DFT results

Within HSE12s, the (11-20) surface of LaNiCuGa [R3m] (8.4 Å film) is found to have an average DOS within approximately ±0.2 eV of the Fermi level of 0.633 states/eV per atom.
The (11-20) surface of YbPt2B [P6222] (8.9 Å film) was studied in r²SCAN (remark: doubtful), where its average DOS within approximately ±0.2 eV of the Fermi level equals 3.884 states/eV per atom.
The (110) facet of cubic YbGa [Pm3̄m, #221] (10.0 Å thick) was studied in GGA-PBEsol (remark: doubtful: two programs disagree under PBEsol), where its average DOS within approximately ±0.2 eV of the Fermi level equals 0.625 states/eV per atom.
The (110) facet of tetragonal Ta₃In [P4/mmm, #123] (9.6 Å thick) was studied in HSE, where its average DOS within approximately ±0.2 eV of the Fermi level equals 0.557 states/eV per atom.
Within r²SCAN, tetragonal TaRu₃Al₂ [P4/mmm, #123] is found to have an average DOS within approximately ±0.2 eV of the Fermi level of 0.325 states/eV per atom.
Within PBEsol+D3(BJ), the (100) facet of tetragonal BaZnAlSi₂ [I4̄m2, #119] (4.4 Å thick) is found to have an average DOS within approximately ±0.2 eV of the Fermi level of 0.703 states/eV per atom.
Within r2SCAN+rVV10, the (110) surface of Hf6N5 [C2/m] (13.7 Å film) is found to have an average DOS within approximately ±0.2 eV of the Fermi level of 0.393 states/eV per atom.
orthorhombic Fe₃B₄ [Immm, #71] was studied in GAM, where its average DOS within approximately ±0.2 eV of the Fermi level equals 0.577 states/eV per atom, its degree of spin polarisation around E_F equals -46.54 % and its maximum site-projected spin moment equals 1.670 μB.
Within HISS, a (010) film of Ni₂SnSb (approximately 10 Å thick, indexed in the unit cell of the ordered structure) is found to have an average DOS within approximately ±0.2 eV of the Fermi level of 0.419 states/eV per atom.
tetragonal BaSrBiF₂ [I4mm, #107] was studied in HSE, where its average DOS within approximately ±0.2 eV of the Fermi level equals 0.134 states/eV per atom.
Within r2SCAN+SOC, tetragonal La₂Pd₂In [P4/mbm, #127] (remark: doubtful) is found to have an average DOS within approximately ±0.2 eV of the Fermi level of 0.542 states/eV per atom.
Within BLYP, the (112̄0) facet of rhombohedral K₄PdAs₂ [R3̄m, #166] (8.3 Å thick) is found to have an average DOS within approximately ±0.2 eV of the Fermi level of 0.881 states/eV per atom.
tetragonal CaAuZn₃ [I4mm, #107] was studied in EV93, where its average DOS within approximately ±0.2 eV of the Fermi level equals 0.456 states/eV per atom.
The (001) surface of TiNb2 [Cmcm] (4.7 Å film) was studied in GGA-PBEsol, where its average DOS within approximately ±0.2 eV of the Fermi level equals 1.262 states/eV per atom.
Within r²SCAN, the (112̄0) facet of rhombohedral IrCo₂Pt [R3̄m, #166] (13.2 Å thick) is found to have an average DOS within approximately ±0.2 eV of the Fermi level of 0.788 states/eV per atom, a degree of spin polarisation around E_F of -49.15 % and a maximum site-projected spin moment of 2.203 μB.
Within r²SCAN, the (10-10) surface of MoVC2 [P-3m1] (7.4 Å film) is found to have an average DOS within approximately ±0.2 eV of the Fermi level of 0.669 states/eV per atom.
Within r2SCAN+SOC, the (110) facet of tetragonal Sc₃AuIn₂ [P4/mmm, #123] (9.4 Å thick) (remark: doubtful) is found to have an average DOS within approximately ±0.2 eV of the Fermi level of 0.826 states/eV per atom.
The (100) surface of Fe8Si [I4/mmm] (10.9 Å film) was studied in r²SCAN, where its average DOS within approximately ±0.2 eV of the Fermi level equals 0.766 states/eV per atom, its degree of spin polarisation around E_F equals -54.57 % and its maximum site-projected spin moment equals 3.057 μB.
Within HSE, the (100) surface of YTi2Ga2 [I4/mmm] (8.0 Å film) (remark: doubtful: the cells may be in different spin or electronic states, so their differences needn't come from the stated change) is found to have an average DOS within approximately ±0.2 eV of the Fermi level of 0.496 states/eV per atom, a degree of spin polarisation around E_F of 0.44 % and a maximum site-projected spin moment of 1.495 μB.
Within HSE, the (101̄0) facet of hexagonal ruthenium monoboride (RuB) [P6₃/mmc, #194] (9.8 Å thick) is found to have an average DOS within approximately ±0.2 eV of the Fermi level of 0.217 states/eV per atom.
Within GGA-PBEsol, a (110) film of ordered Ta₁.₅Nb₀.₅Mn (slab thickness ca. 9 Å, Miller indices {110} in the underlying cubic lattice, Ti substitution at the outermost Mn positions) is found to have an average DOS within approximately ±0.2 eV of the Fermi level of 1.161 states/eV per atom.
Within SOGGA, the (101̄1) facet of rhombohedral V₃Cr₂Al₂ [R3̄m, #166] (14.3 Å thick) (remark: doubtful) is found to have an average DOS within approximately ±0.2 eV of the Fermi level of 0.898 states/eV per atom, a degree of spin polarisation around E_F of 9.40 % and a maximum site-projected spin moment of 3.103 μB.
Within N12, the (100) surface of SrNbO3 [I4/mcm] (11.3 Å film) is found to have an average DOS within approximately ±0.2 eV of the Fermi level of 0.368 states/eV per atom.
PuSbTe [P4/nmm] was studied in HSE, where its average DOS within approximately ±0.2 eV of the Fermi level equals 0.178 states/eV per atom, its degree of spin polarisation around E_F equals -3.96 % and its maximum site-projected spin moment equals 5.001 μB.